omega-Zr, (0001) slab, outermost layer Zr, subsurface 2 Zr and, on the other side, outermost layer 2 Zr, subsurface Zr by r2SCAN => mean surface energy 1.94 J/m², mean tensile surface stress averaged over directions 1.3 N/m [measured: Zr (α (hcp), P63/mmc): mean surface energy = 1.9 J/m²]
Na2TiCl4 (Pbam), (010) surface, ending in Na over Cl and, on the other side, ending in Cl over Ti by r2SCAN+U => mean surface energy 0.31 J/m², mean tensile surface stress averaged over directions 0.1 N/m
intermetallic Y3Au2Al (P4/mmm), (100) slab, outermost layer Au2Al, subsurface 3 Y and, on the other side, outermost layer 3 Y, subsurface Au2Al by r2SCAN => mean surface energy 1.42 J/m², mean tensile surface stress averaged over directions 0.7 N/m
zirconium nickel phosphide Zr4NiP (P4/mcc), (001) slab, outermost layer 4 Zr, subsurface NiP and, on the other side, outermost layer NiP, subsurface 4 Zr by r2SCAN => mean surface energy 1.84 J/m², mean tensile surface stress averaged over directions 0.8 N/m
Hf2Ga (I4/mcm), (110) surface, ending in 2 Hf over Hf and, on the other side, ending in Hf over 2 Ga by r2SCAN => mean surface energy 2.22 J/m², mean tensile surface stress averaged over directions 1.1 N/m
Sc5Al (Cmmm), (010) surface, ending in ScAl over Sc and, on the other side, ending in Sc over Sc and Sc by r2SCAN => mean surface energy 1.25 J/m², mean tensile surface stress averaged over directions 0.9 N/m
intermetallic Gd2Au2Sn (P4/mbm), (100) slab, outermost layer Sn, subsurface Au and, on the other side, outermost layer Au, subsurface Gd by r2SCAN => mean surface energy 1.06 J/m², mean tensile surface stress averaged over directions 1.8 N/m
Ca2Pt4Ge3Si (P-4m2), (100) surface, ending in CaPt2GeSi over CaPt2Ge2 and, on the other side, ending in CaPt2Ge2 over CaPt2GeSi by r2SCAN => mean surface energy 0.98 J/m², mean tensile surface stress averaged over directions 1.6 N/m
lanthanum nickel boride La2Ni5B4 (C2/m), (001) slab, outermost layer Ni, subsurface La and, on the other side, outermost layer La, subsurface B by r2SCAN => mean surface energy 1.34 J/m², mean tensile surface stress averaged over directions 1.8 N/m
Sr11In7 (Fm-3m), (100) surface, ending in half a plane of Sr over 4 Sr and 4 In and, on the other side, ending in half a plane of Sr over Sr6In4 by r2SCAN => mean surface energy 0.58 J/m², mean tensile surface stress averaged over directions 0.3 N/m
intermetallic Tb2CoGa8 (P4/mmm), (001) slab, outermost layer 2 Ga, subsurface Co and, on the other side, outermost layer TbGa, subsurface 2 Ga by r2SCAN => mean surface energy 1.20 J/m², mean tensile surface stress averaged over directions 2.0 N/m
Pb9O4Br10 (P4/n), (100) slab, outermost layer Br, subsurface Br and Pb and, on the other side, outermost layer Pb, subsurface 2 Br by r2SCAN+rVV10 => mean surface energy 0.37 J/m², mean tensile surface stress averaged over directions 0.1 N/m
intermetallic LuZn2 (Imma), (101) slab, outermost layer Lu, subsurface Lu and, on the other side, outermost layer 2 Zn, subsurface 2 Zn by r2SCAN => mean surface energy 1.60 J/m², mean tensile surface stress averaged over directions 0.2 N/m
Cu2HgSiTeS3 (Cm), (110) slab, outermost layer a half layer of Hg, subsurface Te and, on the other side, outermost layer a half layer of Hg, subsurface S by r2SCAN => mean surface energy 0.32 J/m², mean tensile surface stress averaged over directions 0.5 N/m
intermetallic FeCo3 (Fm-3m), (111) slab, outermost layer Fe, subsurface Co and, on the other side, outermost layer Co, subsurface Co and Co by r2SCAN => mean surface energy 2.63 J/m², mean tensile surface stress averaged over directions 2.1 N/m
luzonite-type In0.75Ga0.25As (P-43m), (110) slab, outermost layer InGaAs2, subsurface As and, on the other side, outermost layer As, subsurface 2 In by r2SCAN+rVV10 => mean surface energy 0.71 J/m², mean tensile surface stress averaged over directions 0.6 N/m
ordered Mg0.25Cd0.75Te (Amm2), (001) slab, outermost layer a half layer of MgCd, subsurface 2 Te by r2SCAN+rVV10 => mean surface energy 0.51 J/m², filled surface states above valence top 0.26 eV, mean tensile surface stress averaged over directions -0.1 N/m
lanthanum rhodium zinc silicide LaRh2ZnSi (P4/nmm), (101) slab, outermost layer RhZn, subsurface Si and, on the other side, outermost layer 2 La, subsurface RhZn by r2SCAN => mean surface energy 1.56 J/m², mean tensile surface stress averaged over directions 1.0 N/m
MgZr3N4 (I4/mmm), (001) surface, ending in MgZrN2 over Zr2N2 and, on the other side, ending in Zr2N2 over MgZrN2 by r2SCAN => mean surface energy 1.46 J/m², mean tensile surface stress averaged over directions 3.2 N/m
L12 HfAl3 (Pm-3m), (110) slab, outermost layer HfAl, subsurface 2 Al and, on the other side, outermost layer 2 Al, subsurface HfAl by r2SCAN => mean surface energy 1.60 J/m², mean tensile surface stress averaged over directions 1.9 N/m
yttrium aluminum nitride YAl3N4 (Cm), (31-3) slab, outermost layer N, subsurface YAl3N2 by r2SCAN => mean surface energy 1.22 J/m², empty surface states below conduction bottom 0.43 eV, mean tensile surface stress averaged over directions 1.1 N/m
La6TiGe2S14 (P3), (10-10) surface, ending in S over S and La by r2SCAN => mean surface energy 0.66 J/m², mean tensile surface stress averaged over directions 0.9 N/m
La6RhGe2S14 (P1), (100) slab, outermost layer 2.5 S (out of 4 S), subsurface Ge and, on the other side, outermost layer 1.5 S (out of 4 S), subsurface La3S3 by r2SCAN => mean surface energy 0.54 J/m², mean tensile surface stress averaged over directions 1.6 N/m
silver indium phosphide Ag4InP10 (R3m), (10-14) slab, outermost layer 3 P, subsurface In and, on the other side, outermost layer 3 P, subsurface Ag by r2SCAN => mean surface energy 0.58 J/m², mean tensile surface stress averaged over directions -0.4 N/m